DFT results

Compound	Space group	System	Functional	ΔHf [eV atom⁻¹]
GeC6F3	P1	no spin	r²SCAN+rVV10	-0.94
Cr1 Mn1 O4	P2/c, No. 13	-	r²SCANh	-1.97
Br6 Li2 Sn1	R-3, No. 148	-	r²SCAN+rVV10	-1.22
CdSbO2F	P21/m	-	r2SCAN	-1.72